formula; space group; system; method; remark; result
Sc2MgAg2Au2In; No. 115; 197Au Mössbauer parameters; r2SCAN meta-GGA; -; "QS(Au) 0.19 mm/s; V_zz at the Au nucleus 1.75 ×10²¹ V/m²; Au quadrupolar asymmetry parameter η_Q 0.54"
amorphous Si3N4; -; Ru at the Si position (RuSi); HSE06 hybrid DFT; "this method missed its lab check in oxides; a learned potential made the glass; only 2 of 6 sites gave a value"; 1σ site-to-site variation in the vertical trap level above E_V, charge state change +1 to +2 0.04 eV
Sr6Sn2N; No. 225; -; r2SCAN meta-GGA; -; atomic volume 32.8 Å³/atom
Hf2(CN2)N2; P-3m1; Nb on Hf's site; r²SCAN with HSE06 band edges; -; "ZPL (h⁺ capture at q = 0) 2.86 eV; Franck–Condon shift for hole capture at charge 0 0.53 eV; ⟨ħω⟩ (h⁺ capture, initial q = 0) 82 meV; emission peak energy for radiative hole capture in charge state 0 2.33 eV; spectral width of the emission at T = 300 K (h⁺ capture, initial q = 0) 0.51 eV"
Sb8Se9S3; P-1; -; r²SCAN+rVV10 and r²SCAN; -; hole effective mass including the polaron correction 1.5 m₀
Sr6ZrO8; Fm-3m; V on Zr's site; r²SCAN with HSE06 band edges; -; "(+/0) donor level above the valence band 2.91 eV; (+/0) donor level below the conduction band 2.39 eV; (0/-) acceptor level above the valence band 3.77 eV; (0/-) acceptor level below the conduction band 1.53 eV; (-/2-) double acceptor level above the valence band 4.81 eV; (-/2-) double acceptor level below the conduction band 0.49 eV"
Ni3Pt; No. 65; -; r²SCAN with spin–orbit coupling; -; "magneto-crystalline anisotropy energy E_MCA 0.26 meV per magnetic atom; μ₀H_a 9.8 T"
KTl; No. 194; -; r²SCAN with spin–orbit coupling; The undoped crystal's own electrons and holes change the coefficient by 10 μV/K or more up to 10²⁰ per cm³ at 300 K, up to 10²⁰ at 600 K and up to 10²⁰ at 900 K, and the second set's often at heavier doping and lower temperature too. Those values, of which some even have their sign reversed, hang on the overlap, and on giving electrons and holes the same relaxation time. r2SCAN can close a real gap; Seebeck coefficient S_c of the undoped material at 600 K 17 μV/K